Relaxed structures from a DFT study of the reaction Al (adatom) + In (top layer) → Al (top layer) + In (adatom) (incorporation of an adatom) on clean InAs(110)

They can include metastable forms and reference structures, such as a clean host or a free molecule. Learned potentials proposed many of the starting structures, and made any amorphous part.

A slab (AlAs30H12In30, net moment 1 μB), relaxed in r2SCAN+rVV10 with the first 24 atoms held:
73
Lattice="12.9031 0 0 0 12.1652 0 0 0 25" pbc="T T F"
H 0 1.01 6
H 4.301 1.01 6
H 8.602 1.01 6
H 0 7.093 6
H 4.301 7.093 6
H 8.602 7.093 6
H 2.151 3.679 6.18
H 6.452 3.679 6.18
H 10.753 3.679 6.18
H 2.151 9.761 6.18
H 6.452 9.761 6.18
H 10.753 9.761 6.18
In 0 0 7.429
In 4.301 0 7.429
In 8.602 0 7.429
As 2.151 4.562 7.429
As 6.452 4.562 7.429
As 10.753 4.562 7.429
In 0 6.083 7.429
In 4.301 6.083 7.429
In 8.602 6.083 7.429
As 2.151 10.645 7.429
As 6.452 10.645 7.429
As 10.753 10.645 7.429
In 2.153 2.935 9.517
In 6.45 2.936 9.518
In 10.753 2.948 9.539
In 2.138 9.035 9.54
In 6.464 9.035 9.54
In 10.752 9.052 9.549
As 4.301 1.414 9.604
As 8.604 1.417 9.617
As 12.902 1.417 9.617
As 4.301 7.527 9.597
As 8.613 7.513 9.604
As 12.892 7.513 9.604
As 10.753 4.436 11.732
As 2.149 4.46 11.676
As 6.454 4.458 11.679
In 4.302 5.988 11.704
In 8.608 5.982 11.724
In 12.898 5.983 11.723
As 2.14 10.491 11.745
As 6.461 10.492 11.743
In 4.3 12 11.696
In 0.006 12.052 11.748
In 8.595 12.052 11.747
As 10.752 10.516 11.755
As 4.301 1.348 13.823
In 2.219 2.936 13.837
In 6.382 2.935 13.842
As 0.029 1.443 13.898
As 8.573 1.441 13.896
In 10.751 2.927 13.932
As 0.031 7.519 13.88
As 4.302 7.508 13.89
As 8.571 7.518 13.881
In 10.751 9.019 13.98
In 2.181 9.101 14.031
In 6.424 9.101 14.029
Al 4.303 5.622 15.374
In 8.611 5.505 15.533
In 12.874 5.509 15.533
In 0.027 11.609 15.594
In 8.579 11.609 15.593
In 4.303 11.961 16
As 2.339 4.388 16.101
As 6.253 4.373 16.111
As 10.746 4.188 16.293
As 10.754 10.345 16.277
As 2.184 10.374 16.33
As 6.421 10.374 16.329
In 4.262 2.506 17.457

A slab (AlAs30H12In30, net moment 1 μB), relaxed in r2SCAN+rVV10 with the first 24 atoms held:
73
Lattice="12.9031 0 0 0 12.1652 0 0 0 25" pbc="T T F"
H 0 1.01 6
H 4.301 1.01 6
H 8.602 1.01 6
H 0 7.093 6
H 4.301 7.093 6
H 8.602 7.093 6
H 2.151 3.679 6.18
H 6.452 3.679 6.18
H 10.753 3.679 6.18
H 2.151 9.761 6.18
H 6.452 9.761 6.18
H 10.753 9.761 6.18
In 0 0 7.429
In 4.301 0 7.429
In 8.602 0 7.429
As 2.151 4.562 7.429
As 6.452 4.562 7.429
As 10.753 4.562 7.429
In 0 6.083 7.429
In 4.301 6.083 7.429
In 8.602 6.083 7.429
As 2.151 10.645 7.429
As 6.452 10.645 7.429
As 10.753 10.645 7.429
In 2.139 2.948 9.533
In 6.462 2.947 9.532
In 10.753 2.955 9.543
In 2.149 9.027 9.529
In 6.452 9.027 9.529
In 10.752 9.044 9.544
As 4.301 1.439 9.594
As 8.607 1.421 9.61
As 12.898 1.421 9.611
As 4.301 7.507 9.603
As 8.608 7.509 9.61
As 12.897 7.509 9.61
As 2.137 4.42 11.721
As 6.464 4.42 11.721
As 10.752 4.419 11.746
In 4.3 5.925 11.69
In 8.606 5.962 11.722
In 12.899 5.963 11.723
As 2.152 10.526 11.714
As 6.449 10.526 11.713
As 10.752 10.537 11.736
In 0.006 12.072 11.746
In 4.3 12.06 11.697
In 8.596 12.071 11.745
As 4.3 1.48 13.823
As 0.039 1.443 13.909
As 8.562 1.442 13.908
As 4.301 7.405 13.857
As 0.006 7.511 13.867
As 8.596 7.51 13.866
In 2.19 8.994 13.884
In 6.412 8.992 13.883
In 10.752 9.021 13.928
In 10.753 2.939 13.983
In 2.178 3.046 14.011
In 6.421 3.045 14.009
In 8.637 11.567 15.531
In 12.868 11.567 15.532
In 4.302 11.689 15.5
In 0.042 5.544 15.591
In 8.56 5.544 15.591
Al 4.302 5.837 15.771
As 2.31 4.428 16.249
As 6.293 4.426 16.248
As 2.208 10.32 16.222
As 6.393 10.315 16.221
As 10.753 4.275 16.28
As 10.752 10.256 16.293
In 4.3 8.339 17.313

A slab (AlAs30H12In30, net moment 1 μB), relaxed in r2SCAN+rVV10 with the first 24 atoms held:
73
Lattice="12.9031 0 0 0 12.1652 0 0 0 25" pbc="T T F"
H 0 1.01 6
H 4.301 1.01 6
H 8.602 1.01 6
H 0 7.093 6
H 4.301 7.093 6
H 8.602 7.093 6
H 2.151 3.679 6.18
H 6.452 3.679 6.18
H 10.753 3.679 6.18
H 2.151 9.761 6.18
H 6.452 9.761 6.18
H 10.753 9.761 6.18
In 0 0 7.429
In 4.301 0 7.429
In 8.602 0 7.429
As 2.151 4.562 7.429
As 6.452 4.562 7.429
As 10.753 4.562 7.429
In 0 6.083 7.429
In 4.301 6.083 7.429
In 8.602 6.083 7.429
As 2.151 10.645 7.429
As 6.452 10.645 7.429
As 10.753 10.645 7.429
In 2.162 2.947 9.531
In 10.74 2.948 9.539
In 6.452 2.955 9.536
In 2.145 9.025 9.528
In 6.454 9.035 9.538
In 10.755 9.034 9.534
As 0.002 1.44 9.594
As 4.309 1.421 9.607
As 8.593 1.42 9.611
As 4.305 7.509 9.616
As 8.602 7.509 9.61
As 12.899 7.504 9.603
As 2.163 4.428 11.712
As 6.454 4.416 11.735
As 10.738 4.426 11.727
In 12.902 5.934 11.701
In 4.308 5.96 11.729
In 8.597 5.967 11.727
As 2.153 10.521 11.713
As 6.449 10.501 11.746
As 10.752 10.557 11.706
In 4.306 12.046 11.721
In 0.013 12.077 11.71
In 8.584 12.069 11.746
As 0.019 1.534 13.821
As 12.894 7.446 13.831
As 4.265 1.407 13.88
As 8.618 1.448 13.905
As 4.287 7.444 13.933
As 8.627 7.508 13.876
In 2.116 8.977 13.878
In 6.445 8.975 13.941
In 10.797 9.02 13.866
In 6.418 2.942 13.974
In 2.177 3.065 14.004
In 10.762 3.051 14.014
Al 4.284 5.55 15.465
In 4.347 11.568 15.538
In 8.554 11.582 15.535
In 0.01 11.728 15.473
In 8.578 5.527 15.591
In 0.031 5.854 15.978
As 2.291 4.421 16.245
As 6.295 4.38 16.196
As 2.09 10.335 16.198
As 10.818 10.356 16.197
As 10.765 4.305 16.324
As 6.454 10.243 16.296
In 12.901 8.519 17.47

A slab (AlAs30H12In30, net moment 1 μB), relaxed in r2SCAN+rVV10 with the first 24 atoms held:
73
Lattice="12.9031 0 0 0 12.1652 0 0 0 25" pbc="T T F"
H 0 1.01 6
H 4.301 1.01 6
H 8.602 1.01 6
H 0 7.093 6
H 4.301 7.093 6
H 8.602 7.093 6
H 2.151 3.679 6.18
H 6.452 3.679 6.18
H 10.753 3.679 6.18
H 2.151 9.761 6.18
H 6.452 9.761 6.18
H 10.753 9.761 6.18
In 0 0 7.429
In 4.301 0 7.429
In 8.602 0 7.429
As 2.151 4.562 7.429
As 6.452 4.562 7.429
As 10.753 4.562 7.429
In 0 6.083 7.429
In 4.301 6.083 7.429
In 8.602 6.083 7.429
As 2.151 10.645 7.429
As 6.452 10.645 7.429
As 10.753 10.645 7.429
In 2.148 2.936 9.518
In 6.453 2.948 9.53
In 10.755 2.937 9.528
In 2.16 9.034 9.539
In 6.454 9.043 9.544
In 10.74 9.044 9.546
As 0.002 1.413 9.609
As 4.305 1.42 9.611
As 8.597 1.418 9.616
As 4.309 7.509 9.613
As 8.598 7.511 9.605
As 12.899 7.53 9.589
As 6.454 4.433 11.717
As 2.153 4.454 11.68
As 10.751 4.45 11.701
In 4.309 5.975 11.735
In 8.599 5.98 11.724
In 12.902 5.981 11.685
As 2.164 10.497 11.738
As 10.737 10.531 11.735
In 0.01 12.026 11.724
In 4.307 12.031 11.719
As 6.449 10.485 11.762
In 8.582 12.059 11.75
As 12.898 7.593 13.792
As 0.014 1.392 13.853
As 4.284 1.399 13.87
As 8.598 1.449 13.902
In 2.141 2.94 13.852
In 6.413 2.941 13.926
In 10.789 2.937 13.881
As 8.644 7.517 13.878
As 4.273 7.434 13.953
In 6.443 8.98 13.99
In 2.159 9.089 14.011
In 10.765 9.138 14.009
Al 4.313 5.508 15.427
In 8.511 5.502 15.528
In 0.039 5.648 15.471
In 4.29 11.592 15.59
In 8.614 11.611 15.589
In 0.021 11.919 15.971
As 2.235 4.362 16.125
As 6.281 4.305 16.216
As 10.816 4.293 16.206
As 2.138 10.347 16.32
As 6.456 10.321 16.279
As 10.776 10.381 16.324
In 0.017 2.467 17.427
